Formula	Symmetry	Case	Theory	Remark	Result
monoclinic O4 Ti1 V1	Pc	-	r²SCAN	-	density of states within about 0.4 eV of the Fermi level 0.254 states/eV per atom; spin polarisation near the Fermi level 99.67 %; largest spin moment on one atom 0.809 μB
trigonal Mo1 S3 Te1 Zr1	P3m1	point defect I_S (site 3 of 6), dopant: I, 16.7%	DFT-LDA	doubtful	density of states within about 0.4 eV of the Fermi level 0.408 states/eV per atom
Si5C3Ge2	Cm	neutral Ge-on-Si antisite (site 1 of 5), 30-atom cell	GGA-PBE	-	density of states within about 0.4 eV of the Fermi level 0.227 states/eV per atom
tetragonal N5 Ta4	I4/m	-	DFT-LDA	-	density of states within about 0.4 eV of the Fermi level 0.198 states/eV per atom
OsSe2	Pa-3	Br substituting for Se, 1 in 16	GGA-PBE	-	density of states within about 0.4 eV of the Fermi level 0.120 states/eV per atom
RbCu4S3	P4/mmm	K substituting for Rb, 1 in 4	GGA-PBE	doubtful	density of states within about 0.4 eV of the Fermi level 0.443 states/eV per atom
tetragonal ordered Hf0.4Ti0.6N	I4/mmm	point defect Va_N (q = 0) (next to 1 Hf and 5 Ti), 50 atoms per supercell	r2SCAN+D3(BJ)-ATM	-	density of states within about 0.4 eV of the Fermi level 0.376 states/eV per atom
tetragonal C1 Hf1 N1 Zr1	I-4m2	-	TPSS	-	density of states within about 0.4 eV of the Fermi level 0.222 states/eV per atom